| Formula | Space group | Case | Theory | Remark | Result |
|---|---|---|---|---|---|
| LaSc2NO2 | P-3m1 | - | r2SCAN meta-GGA | - | near-Fermi-level density of states (DOS, window half-width ≈ 0.4 eV) 0.241 states/eV per atom |
| Au4Al3 | I4/mmm | (110) surface, 12.2 Å film | GGA-PBEsol | - | work function 4.73 eV |
| Mo3S4 | R-3 | Mn substituting for Mo, 1 in 12 | r²SCAN+rVV10 | doubtful: it includes the strain energy of another functional's geometry | energy of substitution 0.55 eV |
| Zr5Fe4Rh | P4/mmm | (101) surface, 12.4 Å film | GGA-PBEsol | - | work function 3.98 eV |